Simulation summary

We ran optB88-vdW//rev-vdW-DF2 on atomic Ir adsorbed on Ir(111) (remark: the same calculation in rev-vdW-DF2 missed its lab check) and found that its formation energy (against Ir(s)) is 1.73 eV.

When an ordered monolayer of the silanetriol C12H28O3Si (O-H* + R-Si(OH)3 → O-Si(OH)2R* + H2O, R = dodecyl) on hydroxylated α-Al₂O₃(0001) (15.3 bridging OH/nm²) (surface density 3.41 molecules per nm², 2 in each cell) is calculated with rev-vdW-DF2 (remark: this kind of calculation missed its lab check; the silanes aren't cross-linked), the monolayer thickness (from the uncoated surface's top atom to the molecules', not counting H) is 11.5 Å.

We ran GGA-PBEsol on W₇₂Si₁₈N₁₀ as a non-crystalline solid (rapidly cooled from the liquid state) (remark: a learned potential made the glass) and found that its typical distance from N to the nearest N is 3.07 Å, its typical distance from N to the nearest Si is 3.02 Å, its typical distance from N to the nearest W is 2.02 Å, its typical distance from Si to the nearest Si is 2.70 Å, its typical distance from Si to the nearest W is 2.47 Å and its typical distance from W to the nearest W is 2.64 Å.

We ran r²SCAN+rVV10//rev-vdW-DF2 on PF₃(a) → PF₂(a) + F(a) on NiSi(111)-Ni/Si (remark: not checked against measurements) and found that its reaction energy (each species adsorbed separately) is -1.18 eV.